formula & system & theory & remark & quadrupole coupling C_Q of ¹⁷O [MHz] & field-gradient asymmetry η \\
\hline
low-density non-crystalline InGaZnO$_{4}$ (mass density 5.53 g/cm³) & O atom (bonded to 2 In and 1 Zn at 1.90 to 2.16 Å), defect-free, quenched sample 4 & r2SCAN meta-GGA & such values missed their lab check; a learned potential made the glass & 4.87 & 0.55 \\